Calculated properties

compound	space group	case	method	remark	result
Ru	P6_3/mmc, #194	(0001) cleavage through a layer of substitutional Co on Ru sites, 3.95 Co per nm² or 1 per 4 primitive cells of the plane, neutral cell, cut between atomic planes 2.13 Å apart	PBEsol on rescaled r2SCAN geometries	not checked against measurements; may be of another magnetic state	relaxed work of separation (both faces together) 5.98 J/m²
gas-phase dissociative ionization e⁻ + Cr(CO)4(NCMe) → Cr(CO)3(NCMe)⁺ (rearranged) + CO + 2 e⁻	-	NCMe: acetonitrile	r2SCAN-D4//ωB97X-D3(BJ)	not checked against measurements; a ground state's spin is unsure	thermochemical threshold energy at 0 K 8.34 eV
InGaZnO4	P2/m, #10	Sn_{In}–V_{Zn} pair, with its cations ordered, on the In site with 6 O neighbours at a mean 2.19 Å, net spin 1 μB at charge 0 and 0 μB at charge -1	HISS + one-dimensional multiphonon theory with HSE06 coupling	one charge is never the lowest (negative U); such values missed their lab check badly, and real capture can be far faster	direct multiphonon capture cross-section at 300 K (electron capture at charge 0) 2e-19 cm²
bare CoSi2(111), ending in a Si-Co-Si trilayer	-	surface Si atom (bonded to Co, and to 2 Cl and P of the adsorbate; 1.1 Å above the adsorbate-free surface's top heavy atom) beside reacted PCl3 (split into P (on Co and Si), 2 × Cl (on Si) and Cl (on Co and Si)), coverage 0.91 per nm²	RPBE ΔSCF on r2SCAN+rVV10 geometries	its lab check passed, but had no case like this; other products may be lower	core-level Si 2p3/2 binding energy (from the Fermi level, calibrated to one measured line) 100.70 eV; core-level Si 2p3/2 binding-energy shift (relative to the substrate's own line) 1.20 eV
the reaction CH3C(CH2)NH2* → CH3C(CH)NH2* + H* on Pt(111)	-	-	rev-vdW-DF2	-	C-H distance in the transition state (breaking bond) 1.54 Å; magnitude of the transition state's imaginary frequency (rigid slab) 845 cm-1; net Bader charge on the adsorbate in the transition state 0.15 e; zero-point correction to the forward barrier -0.16 eV
one oxygen atom introduced into the amorphous W39Si23N38 structure	-	in one cell, at the highest saddle of the easiest endless path, with nearby atoms Si 1.70, Si 1.76, Si 1.83, W 2.42 Å away, without zero-point energy	PBEsol on rescaled r2SCAN geometries	not checked against measurements; a cell of the glass isn't fully settled; the settled glass's own saddles weren't calculated, which makes the barrier unsure; a lower path may have been missed; for H in metallic glasses such barriers are mostly above the measured ones; a learned potential made the glass	activation energy of permeation (per atom, from triplet O2 gas) -0.19 eV
a-SiO2 surface, F surface density 4.1 nm⁻²	-	ligand transfer F* + AlCl2(CH3) → Cl* + AlFCl(CH3), which hands Cl to a top Si atom (originally bonded to 3 O and 1 F), 1.45 nm² cell	RPBE//r2SCAN+rVV10	r2SCAN+rVV10 missed its lab check on barriers; a higher saddle may lie on the way; one patch of a glass that a learned potential made; the surface is metastable, as it has a lower form	activation barrier (from the adsorbed state) 0.86 eV; transition-state energy (relative to the separated reactants) 0.94 eV; reverse barrier (from the adsorbed products) 0.09 eV; overall barrier (largest rise from any state to a later one, desorption included) 0.94 eV
a-GaZnO (Ga:Zn = 1:5)	-	O atom (bonded to 4 Zn; 3.17 Å from the defect) at an O vacancy (charge 0; the missing O was bonded to 1 Ga and 3 Zn; nearest metals Zn at 1.4 Å, Zn at 1.8 Å, Zn at 1.9 Å, Ga at 3.0 Å and Zn at 3.4 Å)	HSE06 on r2SCAN geometries	such values missed their lab check; a learned potential made the glass; includes a lasting rearrangement of the glass	quadrupole coupling C_Q of ¹⁷O -1.53 MHz
La-doped zinc-blende Zn0.67Mg0.33O (4.17% of cation sites) with 2.08% compensating cation vacancies	-	stress-free, one quasi-random Zn29Mg16La2O48 cell	DFT (PBEsol)	not checked against measurements	energy relative to the wurtzite phase 36.5 meV per formula unit
amorphous InGaZnO_x (In/Ga/Zn molar ratio 2/1/2)	-	In atom (bonded to 4 O; 3.92 Å from the defect) at interstitial H (charge +1; as a hydroxyl; nearest metals Zn at 2.5 Å, In at 2.6 Å, In at 2.7 Å, Zn at 2.9 Å and In at 3.1 Å)	LAK on r2SCAN geometries	such values missed their lab check, which had only other elements; a learned potential made the glass	quadrupole coupling C_Q of ¹¹⁵In -160 MHz
a-InZnO (In:Zn = 1:2)	-	O atom (bonded to 2 In and 2 Zn; 3.72 Å from the defect) at interstitial H (charge +1; as a hydroxyl; nearest metals Zn at 2.3 Å, Zn at 2.5 Å, In at 2.7 Å, In at 2.7 Å and In at 2.7 Å)	HSE06 on r2SCAN geometries	such values missed their lab check; a learned potential made the glass	quadrupole coupling C_Q of ¹⁷O 5.20 MHz
polar Pca2₁ HfO2 with cation-site fractions of 6.25% Al and 6.25% Nb	-	(001) film at -2% biaxial strain, one quasi-random Hf28Al2Nb2O64 cell, uniform polarization reversal through the tetragonal structure	DFT (PBEsol)	not checked against measurements; the tetragonal structure is distorted	switching barrier 73.0 meV per formula unit; energy of the reversed state relative to the start, with the dopants left in place 3.0 meV per formula unit; spontaneous polarization (half the charge switched along c) 57.5 μC/cm²
PtAl2	Fm-3m, #225	freestanding nanowire (growth direction [110], diameter 0.56 nm), 6 atoms per repeat, as Al4Pt2	PBEsol on rescaled r2SCAN geometries	not checked against measurements; partly reconstructed from the ideal cut	excess energy over the bulk crystal (0 K) 1.394 eV/atom; excess energy per nominal surface area (0 K) 1.83 J/m²
vacancy–substitutional complex V_Te–Y_Mo in a freestanding 2H-MoTe2 sheet	-	-	HSE06 hybrid DFT	such sites, shapes and spins missed their lab check	distance from the Y atom to its nearest neighbour, Te (charge +1) 2.94 Å; Bader charge of the Y atom (charge +1) 1.69 e; distance from the Y atom to its nearest neighbour, Te (charge 0) 2.95 Å; Bader charge of the Y atom (charge 0) 1.68 e; distance from the Y atom to its nearest neighbour, Te (charge -1) 2.94 Å; Bader charge of the Y atom (charge -1) 1.67 e
amorphous Ru36Mo54N10 (a-Ru36Mo54N10)	-	melt-quenched	r2SCAN on PBEsol geometries	a learned potential made the glass	density of states at the Fermi level 0.76 states/(eV atom)
BiSbTe3	P2/m, #10	Si_{Bi}, an ordered alloy	DD-RSH-CAM + a hydrogenic model with r2SCAN's band mass	an unsure finite-size correction; spin-orbit coupling matters here, and is left out; this method missed its lab check	transition level above valence band (0/-1) 0.00 eV; transition level below conduction band (0/-1) 0.47 eV
zinc on the hafnium site near the interface of a-HfO2 on a-InGaZn4O7	-	1.1 Å into the amorphous HfO2 from interface 2, at a site bonded to 6 O	HSE06 hybrid DFT	one site in one model	net spin moment (charge state -2) 0.00 μB; length of the Zn atom's shortest bond, to O (charge state -2) 1.929 Å; intrinsic atomic orbital (IAO) charge of the Zn atom (charge state -2) 1.49 e
sapphire (Al2O3)	-	Ge_{Al}–Si_{Al} pair, charge -1, spin 1/2, about C3 symmetry, nucleus: O with 1 Si at 1.77 Å and 2 Al at 1.81 to 1.84 Å, 2.77 Å from the atom with the most spin, mean of 3 alike	HSE06 hybrid DFT	this charge is never the stable one	principal ¹⁷O hyperfine value (smallest in size) -23.9 MHz; principal ¹⁷O hyperfine value (middle in size) -23.9 MHz; principal ¹⁷O hyperfine value (largest in size) -36.0 MHz; core-polarization part of the isotropic ¹⁷O hyperfine coupling 2.72 MHz
hydroxylated anatase TiO2(001), with 4.7 terminal OH per nm²	-	N atom (bonded to 2 C) of intact adsorbed 1,2,4-triazole, coverage 0.78 per nm²	r2SCAN ΔSCF on r2SCAN+rVV10 geometries	not checked against measurements; the real surface's full reconstruction is left out	core-level N 1s binding-energy shift (relative to N bonded to 2 C in gaseous triazole) -0.31 eV; initial-state part of the N 1s shift (relative to N bonded to 2 C in gaseous triazole) 0.97 eV; final-state (screening) part of the N 1s shift (relative to N bonded to 2 C in gaseous triazole) -1.28 eV
a-GaZnO (Ga:Zn = 1:2)	-	O atom (bonded to 2 Ga and 1 Zn; to 1 Ga and 2 Zn without the defect; 2.79 Å from the defect) at interstitial H (charge -1; as H on metal; nearest metals Ga at 1.5 Å, Ga at 2.6 Å, Zn at 2.9 Å, Zn at 3.0 Å and Ga at 3.1 Å)	r2SCAN meta-GGA	such values missed their lab check; a learned potential made the glass; usually not the lowest form at this charge; includes a lasting rearrangement of the glass	quadrupole coupling C_Q of ¹⁷O 4.94 MHz; field-gradient asymmetry η 0.30
periclase (MgO)	-	Ti_{Mg}–V_{Mg} pair, charge +1, spin 1/2, about Cs symmetry, nucleus: O with 5 Mg at 2.01 to 2.07 Å, 3.06 Å from the atom with the most spin, mean of 2 alike	DD-PBE0 on HSE06 geometries	HSE06, which gave the structure, may spread the hole too far	isotropic ¹⁷O hyperfine coupling a -3.60 MHz; axial ¹⁷O hyperfine coupling b (A∥ = a + 2b) -4.03 MHz; quadrupole coupling eQVzz/h of ¹⁷O 1.16 MHz; net spin on the atom (in its Voronoi cell) 0.021 electrons
SiCl3–Cl bond-breaking step SiCl4* → SiCl3* + Cl* on Si-terminated t-MoSi2(112) with 2.4 (CH3)3CN nm⁻² preadsorbed	-	1.65 nm² cell	harmonic transition-state theory on optB88-vdW//rev-vdW-DF2	the same calculation in rev-vdW-DF2 missed its lab check on clean surfaces' barriers; the barrier may be too high, as the path starts above the reactants' lowest state; the surface itself rearranges; the layer rearranges into a higher form than its reference, and a lower one may exist; the barrier may be too low, as DFT didn't follow the whole path; may be too fast, as any rise to the separated fragments isn't counted	log10 of the forward rate constant in s⁻¹ (200 °C) -3.0; log10 of the forward rate constant in s⁻¹ (300 °C) -0.1; log10 of the forward rate constant in s⁻¹ (400 °C) 1.9; log10 of the reaction probability per collision from the gas (300 °C, if the layer doesn't block it) -11.3
cubic Y2O3	Ia-3	Ca on Y's site next to N on O's site, charge +2, spin 1, on the Y site with 6 O at a mean 2.28 Å, about C1 symmetry, nucleus: Y with 6 O at 2.13 to 2.62 Å, 3.37 Å from the atom with the most spin	PBEsol on HSE06 geometries	-	net spin on the atom (in its Voronoi cell) 0.008 electrons
Zr at the coincidence interface of Ru(0001) with Si-terminated 3C-SiC(111)	-	one solute atom per 0.76 nm², matched at 4:3 surface cells, rotated by 30°, SiC strained by 1.4% and 1.4%	r2SCAN meta-GGA	not checked against measurements; an idealized interface, with no sites tried inside the SiC	segregation energy from a substitutional site in bulk Ru (negative if bound) (most stable site) -1.62 eV
perovskite (SrTiO3)_8 containing 1 Sr-site Bi and 1 Ti-site Sc	-	one quasi-random cell, stress-free, space group R3, pseudocubic axes a ≤ b ≤ c	DFT (PBEsol)	the same calculation in PBEsol on the r2SCAN+rVV10 structure missed its lab check	optical permittivity along a 5.83; optical permittivity along b 5.83; optical permittivity along c 5.83
pristine RuAl(110)	-	ordered monolayer of the carboxylic acid C12H22O2 (R-COOH → RCOO* + ½ H2, R = undec-10-enyl), 3.19 molecules per nm², 2 per cell	optB88-vdW on rev-vdW-DF2 geometries	not checked against measurements; r2SCAN+rVV10's magnetism here may be an artefact	reaction energy per molecule (from the uncoated surface and the gas, negative if favourable) -2.47 eV
thermal ALD of ZrAl3 on Al-terminated D023-ZrAl3(110) from ZrBr4, then Al(CH3)2Cl, then H2	-	doses: 10 Pa for 2 s then 100 Pa for 10 s then 100 Pa for 10 s, with 5 s purges	a mean-field microkinetic model on optB88-vdW//rev-vdW-DF2 (worse than guessing on published processes)	this model missed its lab check; saturation is unsure, as dense layers rebuild the surface; no growth of ZrAl3, with solid C favoured; that may be false, as this functional puts deposition too far uphill	net Al growth per cycle (300 °C) -0.099 atoms/nm²; net Zr growth per cycle (300 °C) -0.033 atoms/nm²
reaction Ti(cyclo[CCHCHCHCH])(CH3)2(Cp)* → Ti(CH3)2(Cp)* + cyclo[CCHCHCHCH]* on Si-terminated TiSi(210) (axes b < c < a)	-	-	harmonic transition-state theory on r2SCAN+rVV10//rev-vdW-DF2	the same calculation in rev-vdW-DF2 missed its lab check on barriers	log10 of the backward rate constant in s⁻¹ (300 °C, per site at unit coverages) -2.0
amorphous In-Ga-Zn oxide (In:Ga:Zn = 4:1:1)	-	In atom (bonded to 6 O at 2.09 to 2.40 Å), defect-free, quenched sample 6	r2SCAN meta-GGA	such values missed their lab check, which had only other elements; a learned potential made the glass	quadrupole coupling C_Q of ¹¹⁵In 190 MHz; field-gradient asymmetry η 0.38
Mn4/Al(111)	-	lowest form found, unreacted with the surface	DFT (PBEsol)	the same calculation in r2SCAN+rVV10 missed its lab check	binding energy per atom against isolated adatoms (positive if bound) 0.68 eV; energy to detach one atom as an isolated adatom 0.74 eV; binding energy per atom against free atoms (positive if bound) 3.19 eV
isolated Al atom adsorbed on the basal plane of single-layer 1T-PtS2	-	-	HSE06//r2SCAN+rVV10	the same calculation in r2SCAN+rVV10 missed its lab check on barriers; the adatom is metastable, as it's lower once it enters or rearranges the surface; it may sink or react before it hops	hopping diffusion barrier in the easiest direction 0.634 eV
clean β-Ga2O3(010) slab	-	surface Ga atom (bonded to 4 O; 0.1 Å below the adsorbate-free surface's top heavy atom; one of 2 alike) beside reacted B2H6 (split into B2H5 (on O) and H (on Ga)), coverage 0.73 per nm²	PBEsol ΔSCF on r2SCAN+rVV10 geometries	its lab check passed, but had no case like this; the surface is metastable, as it has a lower form; other products may be lower	core-level Ga 2p3/2 binding-energy shift (relative to the substrate's own line) 0.15 eV